We ran r2SCAN on NiGa5 in #140 and found that its CIE L* is 88, its a* coordinate in CIELAB color space is 0.00, its CIELAB b* is 1 and its CIE 1976 a,b chroma is 1.
When TiSnS3 in #11 is calculated with r2SCAN+rVV10, the CIE L* is 64, the a* coordinate in CIELAB color space is 10, the CIELAB b* is -1 and the CIE 1976 a,b chroma is 10.